DFT results

crystal; symmetry; method; CIELAB lightness; a* (CIELAB colour); b* value; C* value in CIELAB color space
Sr2Rh; Fm-3m; r2SCAN; 77; 3; 5; 6
SrEuAg2S2F2; P4mm; r2SCAN; 49; -1; -2; 3
Sc4Mg; I4/m; r2SCAN; 76; 2; 4; 4
ordered Sr0.5Ca0.5MgBi2; I4mm; r²SCAN+rVV10; 65; -4; -14; 14
CaMg7Ag5; Imm2; r2SCAN; 93; -1; 9; 9
Ta5Si3N; P63/mcm; r2SCAN; 79; 1; 9; 9
Ti3TaAl2; P-3m1; r2SCAN; 78; 1; 1; 1
Pd12InSn3; P4/mmm; r2SCAN; 85; 0.00; 3; 3
La3SiSb; Cmmm; r²SCAN+rVV10; 75; -2; 3; 3
Pd6Cu5Ge; Immm; r2SCAN; 82; 1; 8; 8
MgPdPt2; P4/mmm; r2SCAN; 83; 1; -1; 2
MgAg6Ga5; C2/m; r2SCAN; 92; -1; 1; 1